First-principles data

tantalum nitride (P$\bar{6}$m2, hexagonal), WC-type structure, in shear on (11-22) along [11-2-3], other stresses relaxed by DFT-r2SCAN → distance between the Ta-N neighbours that the load stretches most (at 17.5% shear strain) 2.311 Å, distance between the Ta-N neighbours that the load stretches most (at 21% shear strain) 2.350 Å, distance between the Ta-N neighbours that the load stretches most (at 24.5% shear strain) 2.404 Å, distance between the Ta-N neighbours that the load stretches most (at 28% shear strain) 2.477 Å